DFT results

## rhombohedral Y6TaO12 (R-3, rhombohedral)
r²SCAN results
theoretical density: 5.85 g/cm^3
decomposition energy ΔEd (compound minus competing phases): 25 meV/atom
cohesive energy per atom: 7.17 eV per atom
electronic density of states at the Fermi level N(EF): 0.45 per eV per atom

## YSbO4 (P21/c)
r²SCAN results
theoretical density: 5.97 g/cm^3
decomposition energy ΔEd (compound minus competing phases): 60 meV/atom
cohesive energy per atom: 5.54 eV per atom

## Sc2TiN3 (I4/mmm)
r2SCAN+rVV10 results
theoretical density: 4.70 g/cm^3
decomposition energy ΔEd (compound minus competing phases): 23 meV/atom
cohesive energy per atom: 6.78 eV per atom
electronic density of states at the Fermi level N(EF): 0.22 per eV per atom

## tetragonal ZnBe3Te4 (I-42m, tetragonal)
r²SCAN results
theoretical density: 5.21 g/cm^3
decomposition energy ΔEd (compound minus competing phases): 10 meV/atom
cohesive energy per atom: 3.22 eV per atom

## trigonal LuSnSbO6 (P312, trigonal)
GGA-PBEsol results
theoretical density: 7.42 g/cm^3
decomposition energy ΔEd (compound minus competing phases): 29 meV/atom

## cubic Li2O (Fm-3m, cubic)
r2SCAN+rVV10 results
theoretical density: 2.09 g/cm^3
decomposition energy ΔEd (compound minus competing phases): -735 meV/atom
cohesive energy per atom: 4.04 eV per atom
measured: density = 2.013 g/cm³ (given as specific gravity), cohesive energy = 278.83 kcal/mol, or 4.0304 eV per atom (single crystal, atomization enthalpy at 298.15 K)

## Ca3Pr3Si4 (Amm2)
r²SCAN results
theoretical density: 4.09 g/cm^3
decomposition energy ΔEd (compound minus competing phases): 24 meV/atom
electronic density of states at the Fermi level N(EF): 0.45 per eV per atom

## B1 LaS
r²SCAN results
theoretical density: 5.57 g/cm^3
cohesive energy per atom: 5.87 eV per atom
electronic density of states at the Fermi level N(EF): 0.586 per eV per atom
measured: density = 5.61 g/cm³ (cubic, 298 K), cohesive energy = 281.16 kcal/mol

## Mg3ZnS4 (I-42m)
r²SCAN results
theoretical density: 2.53 g/cm^3
decomposition energy ΔEd (compound minus competing phases): 33 meV/atom
cohesive energy per atom: 3.77 eV per atom

## W2NiP3 (C2/m)
r²SCAN results
theoretical density: 10.26 g/cm^3
decomposition energy ΔEd (compound minus competing phases): 45 meV/atom
cohesive energy per atom: 5.56 eV per atom
electronic density of states at the Fermi level N(EF): 0.37 per eV per atom

## monoclinic LaMoO4 (C2/c, monoclinic)
r²SCAN results
theoretical density: 6.01 g/cm^3
decomposition energy ΔEd (compound minus competing phases): 33 meV/atom
cohesive energy per atom: 6.37 eV per atom

## rhombohedral Zr8C3N2 (R-3m, rhombohedral)
r²SCAN results
theoretical density: 6.52 g/cm^3
decomposition energy ΔEd (compound minus competing phases): 13 meV/atom
cohesive energy per atom: 7.15 eV per atom
electronic density of states at the Fermi level N(EF): 0.43 per eV per atom

## hexagonal La5Bi3 (P63/mcm, hexagonal)
r2SCAN+rVV10 results
theoretical density: 8.06 g/cm^3
decomposition energy ΔEd (compound minus competing phases): 12 meV/atom
cohesive energy per atom: 4.61 eV per atom

## hexagonal Ba2Ni2I (P-6m2, hexagonal)
r²SCAN results
theoretical density: 5.67 g/cm^3
decomposition energy ΔEd (compound minus competing phases): 1 meV/atom
cohesive energy per atom: 3.56 eV per atom
electronic density of states at the Fermi level N(EF): 0.26 per eV per atom

## tetragonal Ba2Cu2CoO2S2 (I4/mmm, tetragonal)
r²SCAN results
theoretical density: 5.95 g/cm^3
decomposition energy ΔEd (compound minus competing phases): 90 meV/atom
cohesive energy per atom: 4.67 eV per atom

## SrCo2B2 (I4/mmm)
r²SCAN results
theoretical density: 5.53 g/cm^3
decomposition energy ΔEd (compound minus competing phases): -29 meV/atom
cohesive energy per atom: 5.01 eV per atom
electronic density of states at the Fermi level N(EF): 0.22 per eV per atom

## monoclinic Ba8In8O19 (Cm, monoclinic)
HSE06 results
theoretical density: 6.36 g/cm^3
decomposition energy ΔEd (compound minus competing phases): 17 meV/atom

## orthorhombic FeTi6N4 (Cmcm, orthorhombic)
r2SCAN+rVV10 results
theoretical density: 5.59 g/cm^3
decomposition energy ΔEd (compound minus competing phases): 40 meV/atom
cohesive energy per atom: 6.43 eV per atom
electronic density of states at the Fermi level N(EF): 0.43 per eV per atom

## monoclinic Ca8Ga8O19 (Cm, monoclinic)
r²SCAN results
theoretical density: 4.55 g/cm^3
decomposition energy ΔEd (compound minus competing phases): 48 meV/atom
cohesive energy per atom: 5.23 eV per atom

## Lu3TaO7 (C2221)
r²SCAN results
theoretical density: 9.68 g/cm^3
decomposition energy ΔEd (compound minus competing phases): 14 meV/atom
cohesive energy per atom: 7.37 eV per atom

## tetragonal Mg30CdZnO32 (P4/mmm, tetragonal)
r2SCANh results
theoretical density: 3.93 g/cm^3
decomposition energy ΔEd (compound minus competing phases): 17 meV/atom

## trigonal CaAu6Bi2 (P3m1, trigonal)
r2SCAN+rVV10 results
theoretical density: 14.39 g/cm^3
decomposition energy ΔEd (compound minus competing phases): 15 meV/atom
cohesive energy per atom: 3.62 eV per atom
electronic density of states at the Fermi level N(EF): 0.29 per eV per atom

## orthorhombic KInSe2 (Fdd2, orthorhombic)
r2SCAN+rVV10 results
theoretical density: 4.13 g/cm^3
cohesive energy per atom: 3.31 eV per atom

## rhombohedral Bi3AsTe6 (R3m, rhombohedral)
r²SCAN results
theoretical density: 7.03 g/cm^3
decomposition energy ΔEd (compound minus competing phases): 25 meV/atom
cohesive energy per atom: 2.51 eV per atom

## Zr2CuSb3 (P-4m2)
r²SCAN results
theoretical density: 6.87 g/cm^3
cohesive energy per atom: 4.21 eV per atom
electronic density of states at the Fermi level N(EF): 0.217 per eV per atom

## Mg2NiTa2O8 (C2/c)
r2SCAN+U results
theoretical density: 6.96 g/cm^3
decomposition energy ΔEd (compound minus competing phases): 28 meV/atom

## tetragonal V8O (P42/mnm, tetragonal)
r²SCAN results
theoretical density: 6.31 g/cm^3
decomposition energy ΔEd (compound minus competing phases): -31 meV/atom
cohesive energy per atom: 5.01 eV per atom
electronic density of states at the Fermi level N(EF): 0.80 per eV per atom

## monoclinic In2AlP3 (Cc, monoclinic)
r²SCAN results
theoretical density: 4.06 g/cm^3
decomposition energy ΔEd (compound minus competing phases): 3 meV/atom
cohesive energy per atom: 3.59 eV per atom

## CaAl2P2 (P63/mmc)
r2SCAN+rVV10 results
theoretical density: 2.45 g/cm^3
decomposition energy ΔEd (compound minus competing phases): 25 meV/atom
cohesive energy per atom: 4.26 eV per atom

## trigonal CaPtTeO6 (P312, trigonal)
r²SCAN results
theoretical density: 6.47 g/cm^3
decomposition energy ΔEd (compound minus competing phases): -53 meV/atom
cohesive energy per atom: 4.58 eV per atom

## orthorhombic YSe5 (Cmcm, orthorhombic)
r2SCAN+D4 results
theoretical density: 4.82 g/cm^3
decomposition energy ΔEd (compound minus competing phases): 179 meV/atom
electronic density of states at the Fermi level N(EF): 0.54 per eV per atom

## Pb2MoO5 (C2/m)
r²SCAN results
theoretical density: 7.01 g/cm^3
decomposition energy ΔEd (compound minus competing phases): -4 meV/atom
cohesive energy per atom: 4.98 eV per atom
measured: density = 7.1 g/cm³ (single crystal)